Calculations on a neutral interstitial Li atom (Li<sub>i</sub>) in monoclinic ZrPtSe<sub>4</sub> in C2/m, monoclinic (36-atom cell, from the pure elements) with HSE06+D3(BJ) (remark: doubtful: it includes the strain energy of another functional's geometry) yield an E<sub>form</sub> of -1.5 eV.
With GGA-PBEsol, we obtain for a neutral Ta-site vacancy (V<sub>Ta</sub>) (14-fold site) in hexagonal Ta<sub>4</sub>Cu<sub>3</sub> in P6/mmm, hexagonal (28-atom cell, Cu-rich) an E<sub>form</sub> of 2.4 eV.
Calculations on a neutral Zn-site vacancy (V<sub>Zn</sub>) in rhombohedral Sc<sub>4</sub>Rh<sub>2</sub>PdZn in R-3m, rhombohedral (32-atom cell, from the pure elements) with SevenNet-0 (machine-learned potential) yield an E<sub>form</sub> of 1.0 eV.
Calculations on a neutral Ga-site vacancy (V<sub>Ga</sub>) in trigonal LaY<sub>2</sub>Ga<sub>6</sub> in P-31m, trigonal (27-atom cell, from the pure elements) with r²SCAN yield an E<sub>form</sub> of 2.1 eV.
With r²SCAN, we obtain for a neutral Al-site vacancy (V<sub>Al</sub>) in tetragonal MoPd<sub>6</sub>Al in P4/mmm, tetragonal (32-atom cell, from the pure elements) (remark: doubtful: it includes the strain energy of another functional's geometry) an E<sub>form</sub> of 2.6 eV.
Calculations on a neutral Zn-site vacancy (V<sub>Zn</sub>) in rhombohedral CdZnIn<sub>4</sub>O<sub>8</sub> in R3m, rhombohedral (56-atom cell, from the pure elements) with r²SCAN yield an E<sub>form</sub> of 6.1 eV.
Calculations on a neutral Mg-site vacancy (V<sub>Mg</sub>) (site 1 of 2) in hexagonal Mg<sub>2</sub>La in P6<sub>3</sub>/mmc, hexagonal (36-atom cell, La-rich) with rev-vdW-DF2 (remark: doubtful: it includes the strain energy of another functional's geometry) yield an E<sub>form</sub> of 1.1 eV.
Calculations on a neutral Au-site vacancy (V<sub>Au</sub>) in trigonal AuInSb in P3m1, trigonal (27-atom cell, from the pure elements) with r²SCAN yield an E<sub>form</sub> of 0.5 eV.
Calculations on a neutral Ag vacancy in Ag2CrGaF8 in Cmmm (24-atom cell, from the pure elements) with r2SCAN+rVV10 yield an E<sub>form</sub> of 1.2 eV.
With HSE, we obtain for a neutral Sb-site vacancy (V<sub>Sb</sub>) in tetragonal Y<sub>5</sub>Au<sub>2</sub>Sb in I4/mcm, tetragonal (32-atom cell, from the pure elements) (remark: doubtful: it includes the strain energy of another functional's geometry) an E<sub>form</sub> of 4.0 eV.
Calculations on a neutral In vacancy (site 3 of 8) in In8PAs6Sb in Cm (32-atom cell, from the pure elements) with HSE (remark: doubtful: it includes the strain energy of another functional's geometry) yield an E<sub>form</sub> of 4.3 eV.
Calculations on a neutral N-site vacancy (v<sub>N</sub>) (site 1 of 3) in orthorhombic Zr<sub>4</sub>VC<sub>2</sub>N<sub>3</sub> in Imm2, orthorhombic (30-atom cell, from the pure elements) with GGA-PBEsol yield an E<sub>form</sub> of 2.4 eV.